At the r²SCAN+rVV10 level, YTe (space group P$\bar{6}$m2, hexagonal) shows an interband imaginary permittivity ε″ at 3 eV of 7.5 and an interband imaginary permittivity ε″ at 5 eV of 13.